Na$_{2}$TeO (P31m, no. 157), substitutional N impurity at the O site (next to 3 Na and 1 Te), N doping level: 16.7% / PBEsol0 (remark: doubtful: the moment doesn't fit the electron count, so bands are partly filled on this k-mesh) / cell spin magnetic moment 1.495 μB / maximum local spin moment 0.591 μB